Calculated properties

ωB97M-V//ωB97X-D3(BJ) gives the gas-phase dissociative ionization e⁻ + AlMe(NH2) → AlMe + NH2⁺ + 2 e⁻ (remark: not checked against measurements) a 0 K thermochemical limit for the reaction of 13.95 eV.
transition-state theory on rev-vdW-DF2//r2SCAN+rVV10 predicts that the reaction [CH3O]* + Hf(NMe2)4 → NMe2* + [CH3O]Hf(NMe2)3 (Hf(NMe2)4 = tetrakis(dimethylamido)hafnium) at a full inhibitor layer of trimethoxy(propyl)silane (bound by Si(nPr)(OMe)3 → SiC5H13O2* + CH3O*; 1.7 per nm²), less one molecule per cell, on bare TiN(100) (1.78 nm² cell, gas at 10 Pa) (remark: not checked against measurements; from a constrained structure, not a true saddle; in the adsorbed product the ligand only bridges to the surface; its electronic state is in doubt; the constraint may raise the top; the products lie above the transition state; with estimated vibrations) has a log10 of the net rate per site in s⁻¹ at 150 °C, for this reaction in the absence of competing ones of -3.0, a log10 of the net rate per site in s⁻¹ at 250 °C, for this reaction in the absence of competing ones of -3.9 and a log10 of the net rate per site in s⁻¹ at 350 °C, for this reaction in the absence of competing ones of -4.4.
r2SCAN meta-GGA gives Si-substituted wurtzite AlN (cation-site fraction 6.25%) with compensating cation vacancies (cation-site fraction 2.08%) ((0001) layer biaxially strained by +2%, one Al44Si3N48 quasirandom cell, no configurational averaging) (remark: the same calculation in r2SCAN+rVV10 missed its lab check) a thickness-extensional coupling factor squared, k_t² of 11.1 %.
LAK on r2SCAN geometries gives an O atom (bonded to 3 In and 1 Zn; 3.42 Å from the defect) at an O vacancy (charge 0; the missing O was bonded to 2 In, 1 Ga and 1 Zn; nearest metals In at 1.5 Å, In at 1.7 Å, Ga at 2.3 Å, Zn at 2.9 Å and Ga at 3.4 Å) in amorphous In-Ga-Zn oxide (In:Ga:Zn = 3:1:2) (remark: such values missed their lab check; a learned potential made the glass; includes a lasting rearrangement of the glass; the sign means little, as η is near 1) a C_Q(¹⁷O) of -1.69 MHz.